HSE06 run on InAlHgSe₂Te₂ (C2) finished: average In-site bond length (4 nearest neighbors) = 2.705 Å
r2SCAN run on In₄Ga₈AsPSb₁₀ (Cm) finished: average In-site bond length (4 nearest neighbors) = 2.773 Å